Simulation summary

formula	space group	case	method	result
Mg2Ga2S5	P-3m1	-	r²SCAN+U, scaled to measurement	Mn²⁺ emission energy (r2SCAN+U) 1.62 eV
YAsO3	R3m, rhombohedral	-	r2SCAN meta-GGA	bulk modulus K 74 GPa
Ag2CdGeTe3Se	P1	-	the study of doping limits (r²SCAN+rVV10, against HSE06's band edges)	p-type doping limit above the VBM 0.18 eV; EC − EF at the n-type doping limit 0.39 eV; higher of the two doping limits, each measured into the gap from its band edge 0.39 eV
Ga16Ru7Zr6	Fm-3m, cubic	(210) face	r2SCAN meta-GGA	E_surf 1.66 J/m^2
InZn3CuS5	Cm, monoclinic	(010) face	r2SCAN meta-GGA	E_surf 0.53 J/m^2
BePb11Cs12Br24Cl12	P1, triclinic	-	r2SCAN meta-GGA	shear modulus of elasticity 7 GPa; elastic modulus 18 GPa
IrRh5Hf4	C2/m, monoclinic	(11-2) face	r2SCAN meta-GGA	work function 4.41 eV
Cd2Mg2Te3Se	C2, monoclinic	neutral vacancy on the Se sublattice, Se-rich chemical potentials	r²SCAN+rVV10	formation energy E_f 3.58 eV